Simulation summary

With DFT-r2SCAN, we obtain for MgTi3N4 (Pm-3m) a magnetic moment of 0.00 μB per atom.
Calculations on Tl2Ge7S8 (P21/c) with DFT-HSE06 yield a computed band gap of 1.44 eV.
Calculations on PdHfTi2S6 (R-3) with DFT-r2SCAN yield a magnetic moment of 0.00 μB per atom.
With DFT-r2SCAN, we obtain for KHg4Ga5Se6S6 (P1) a volume of 25.5 Å³ per atom.
With r2SCAN+rVV10, we obtain for Cs10LiBiCu4Nb4Te20 (C2) a density of 5.15 g/cm³, an energy above competing phases of 26 meV/atom and a cohesive energy of 3.45 eV/atom.
Calculations on SrRuSi2 (Cmcm) with DFT-r2SCAN yield a density of 5.20 g/cm³, an energy above competing phases of 46 meV/atom, a cohesive energy of 4.95 eV/atom and a states at Fermi level of 0.54 per eV per atom.
With DFT-r2SCAN, we obtain for Tb2Tc3Ga (P63/mmc) a bulk modulus of 150 GPa.
Calculations on GdCu2O4 (C2/c) with DFT-r2SCAN yield a magnetic moment of 0.00 μB per atom.